When amorphous B0.9Ti0.1O1.55 on GaN is calculated with r²SCAN (remark: a learned potential made the glass), the insulator density is 1.67 g/cm^3 and the insulator ε_∞ is 2.12. When a 4H-SiC channel with an Al2Ti2O7 dielectric is calculated with r²SCAN (remark: a learned potential made the glass), the insulator density is 3.14 g/cm^3 and the insulator ε_∞ is 3.65. When a gallium nitride channel with an Y0.8Si0.2O1.6 dielectric is calculated with r²SCAN (remark: a learned potential made the glass), the insulator density is 4.62 g/cm^3 and the insulator ε_∞ is 3.50. When a 4H-SiC channel with a Ta2Ti2O9 dielectric is calculated with r²SCAN (remark: a learned potential made the glass), the insulator density is 5.25 g/cm^3 and the insulator ε_∞ is 4.21. When amorphous Si0.6La0.4O1.8 on GaN is calculated with r²SCAN (remark: a learned potential made the glass), the insulator density is 4.08 g/cm^3 and the insulator ε_∞ is 2.96. We ran r²SCAN on amorphous Si0.8Ta0.2O2.1 on 4H-SiC (remark: a learned potential made the glass) and found that its insulator density is 3.26 g/cm^3 and its insulator ε_∞ is 2.46. When amorphous Nb2Si2O9 on 4H-SiC is calculated with r²SCAN (remark: a learned potential made the glass), the insulator density is 2.74 g/cm^3 and the insulator ε_∞ is 2.70. When a gallium nitride channel with an Al0.8Nb0.2O1.7 dielectric is calculated with r²SCAN (remark: a learned potential made the glass), the insulator density is 3.11 g/cm^3 and the insulator ε_∞ is 2.87.